Calculated properties

We ran PBEsol+SOC on CaI₂ (calcium iodide) (space group Pnma) and found that its theoretical band gap is 3.15 eV. In experiments on CaI2 (P-3m1), the band gap is 6.0 eV. We ran MN12-SX on ScBiO₄ (space group Cmmm) (biaxially strained by +0.5% in the (010) plane) and found that its theoretical smallest direct gap is 2.071 eV and its median energy of the optical transitions is 8.382 eV. When KRuO₃ (space group P2₁/c) (biaxially strained by -0.5% in the (001) plane) is calculated with r2SCAN+D3(BJ)-ATM, the theoretical band gap is 0.88 eV. When SnGeSe₂ (space group Pm) (uniaxial ε_[010] = +1.5%, ε_⊥ = 0) is calculated with DFT-LDA, the electron effective mass is 0.31 m_e.